Simulation summary

Q: What does r2SCAN+rVV10 give for W at the In position (W_In) in indium monophosphide?
A: The W–P nearest-neighbour bond length for charge +2 is 2.34 Å, the off-center distance of the W dopant, charge state +2 is 0.04 Å, the W–P nearest-neighbour bond length for charge +1 is 2.38 Å and the off-center distance of the W dopant, charge state +1 is 0.04 Å.

Task: estimate the HSE06 result for an O vacancy (V_O) in hexagonal lanthanum sesquioxide (O site, CN = 6 (La), d_avg = 2.73 Å, M = 0 μB (q = +2), 1 μB (q = +1), metastable at q = +2) (remark: such values missed their lab check).
Answer: emission FWHM at 0 K for electron capture in charge state +2 0.44 eV

Task: estimate the transition-state theory on RPBE//r2SCAN+rVV10 result for the reaction GeH4(g) + Cl* → H* + GeH3Cl(g) (exchange with a surface group; the two bonds swap partners) at a surface Si atom on Cl-covered Si(001)-2×1, with one C atom just under the site (2.36 nm² cell) (remark: not checked against measurements).
Answer: log10(rate/s⁻¹) per free site from the gas at 1 Torr, 400 °C -14.1, log10(rate/s⁻¹) per free site from the gas at 1 Torr, 600 °C -10.2, log10(rate/s⁻¹) per free site from the gas at 1 Torr, 800 °C -7.7 and log10(rate/s⁻¹) per free site from the gas at 1 Torr, 1000 °C -6.0

Q: What does r2SCAN ΔSCF on r2SCAN+rVV10 geometries give for a surface O atom (bonded to H and Si, and to Zr of the adsorbate; level with the adsorbate-free surface's top heavy atom) beside the adsorbed product of the step O-Zr(C5H5)(NMe2)2* + H → O-Zr(C5H5)(NMe2)* + HNMe2 (earlier: ZrCp(NMe2)3 binds at O-H and loses NMe2 as HNMe2) on silanol-terminated SiO2 (α-cristobalite, (101) face) with 4.9 single ≡Si–OH sites per nm² (at a coverage of 0.61/nm²) (remark: its lab check passed, but had no case like this; the product may have lower forms; less sure, as electrons probably drifted into a level that the hole pulls down)?
A: The O 1s BE (vs. E_vac of the adsorbate-free surface, one-point calibration to experiment) is 539.19 eV, the XPS chemical shift of O 1s from the substrate component is 1.22 eV and the final-state term of ΔEB(O 1s) relative to the substrate peak is -0.02 eV.

Task: estimate the B2GP-PLYP-D3(BJ)//ωB97X-D3(BJ) result for dissociative electron capture by gaseous IrCl(NH2) to form the IrCl⁻ anion and neutral NH2 (remark: not checked against measurements; a ground state's spin is unsure; spin-contaminated).
Answer: 0 K thermochemical limit for the reaction 1.55 eV

Task: estimate the rev-vdW-DF2//r2SCAN+rVV10 result for tricarbonyl(2,3-dimethylbutadiene)ruthenium adsorbed on amorphous Si3N4 with 4.3 NH2 and 4.3 NH per nm² (1.16 nm² cell) (remark: not checked against measurements; one patch of a glass that a learned potential made; the slab has a lower form).
Answer: molecular adsorption energy (negative if bound) -0.67 eV

Task: estimate the ωB97X-D3(BJ) result for gaseous MoH2Cl3 (name: trichlorodihydridomolybdenum).
Answer: center–ligand internuclear distance R(Mo–H) 1.633 Å, shortest centre–ligand Mo–Cl bond distance 2.226 Å, center-to-ligand d_max(Mo–Cl) 2.259 Å, smallest Cl–Mo–Cl bond angle 114 degrees, largest Cl–Mo–Cl bond angle 120 degrees and smallest angle subtended at molybdenum by its chlorine and hydrogen neighbours 79 degrees

Task: estimate the r2SCAN on r2SCAN+rVV10 geometries result for a freestanding Hf0.5Zr0.5O2 membrane with (001) faces and 6 cation layers, derived from the monoclinic P21/c polymorph (alternating planes of hafnium and zirconium, subjected to a biaxial strain of -3%, pristine surfaces) (remark: not checked against measurements).
Answer: specific surface energy (mean of both faces, relative to the equally strained crystal) 1.5 J/m^2, energy with respect to strain-free monoclinic bulk (P21/c) 487.4 meV per cation, energy of the corresponding bulk at the same strain with respect to unstrained monoclinic (P21/c) bulk 94.4 meV per cation and abs. face-to-face vacuum-level offset 0.11 eV